## RhAg (space group Cmmm)
DFT (PBEsol) results
mass density: 11.57 g/cm3
mean nearest-neighbour (NN) spacing: 2.695 Å
lattice constant a: 2.763 Å
cell parameter along the b axis: 4.628 Å
c: 4.730 Å
mean Rh-site bond distance (CN = 14): 2.893 Å

## AlAs2B5P4 (space group Cm, no. 8)
DFT (PBEsol) results
mass density: 3.624 g/cm3
mean nearest-neighbour (NN) spacing: 2.012 Å
lattice constant a: 5.845 Å
cell parameter along the b axis: 10.12 Å
c: 5.824 Å
lattice angle β of the conventional cell: 109.2 deg

## As4GeSiZn2 (space group Pc, no. 7)
DFT (r2SCAN) results
mass density: 5.005 g/cm3
mean nearest-neighbour (NN) spacing: 2.389 Å
lattice constant a: 6.517 Å
cell parameter along the b axis: 6.807 Å
c: 10.27 Å
lattice angle β of the conventional cell: 129.3 deg

## Ru7Co intermetallic (space group P4/mmm, no. 123)
DFT (PBEsol) results
mass density: 12.25 g/cm3
mean nearest-neighbour (NN) spacing: 2.611 Å
lattice constant a: 5.282 Å
c: 3.723 Å
mean Ru-site bond distance (CN = 8): 2.629 Å

## rock-salt indium monotelluride, (001) biaxial strain, ε = -1.2%
DFT (PBEsol) results
mass density: 6.997 g/cm3
mean nearest-neighbour (NN) spacing: 3.044 Å
minimum first-shell coordination distance d_min of In: 3.044 Å
maximum distance from In to its first-shell neighbors: 3.105 Å
strain along the (001) plane normal: 0.804 %
measured: unstrained InTe (I4/mcm): density 6.29 g/cm³ (298 K)

## Cu5Zn8 intermetallic (space group I-43m, no. 217), (001) biaxial strain, ε = +0.5%
DFT (PBE) results
mass density: 7.915 g/cm3
mean nearest-neighbour (NN) spacing: 2.551 Å
minimum first-shell coordination distance d_min of Cu: 2.541 Å
maximum distance from Cu to its first-shell neighbors: 2.842 Å
strain along the (001) plane normal: -0.357 %

## tantalum niobium phosphide (Ta3NbP4) (space group Pmmm, no. 47)
DFT (PBE) results
mass density: 9.699 g/cm3
mean nearest-neighbour (NN) spacing: 2.512 Å
lattice constant a: 3.577 Å
cell parameter along the b axis: 5.075 Å
c: 7.164 Å
mean P-site bond distance (CN = 6): 2.534 Å

## zinc cadmium tin oxide (ZnCdSn2O6) (space group R3, no. 146)
DFT (PBE) results
mass density: 6.665 g/cm3
mean nearest-neighbour (NN) spacing: 2.088 Å
lattice constant a: 5.478 Å
c: 14.70 Å
mean Zn-site bond distance (CN = 6): 2.222 Å